{"formula": "fcc Pt (111) deposited on hexagonal Co (0001)", "xc": "r2SCAN+rVV10", "interfacial work of separation [J/m²]": 4.57, "shortest interfacial contact distance [Å]": 2.41, "CPD [eV]": 0.691}
{"formula": "fcc Pt (111) deposited on cubic C (110), lattice match 3", "xc": "r2SCAN+rVV10", "shortest interfacial contact distance [Å]": 2.06}
{"formula": "tetragonal TiAl (101) deposited on trirutile Bi2MgO6 (101)", "xc": "r2SCAN+rVV10", "shortest interfacial contact distance [Å]": 1.78, "interface dipole Δ [eV]": -1.81}
{"formula": "orthorhombic TiGe2 (010) deposited on bcc W (111)", "xc": "r2SCAN+rVV10", "interfacial work of separation [J/m²]": 4.11, "shortest interfacial contact distance [Å]": 2.50, "CPD [eV]": 0.367}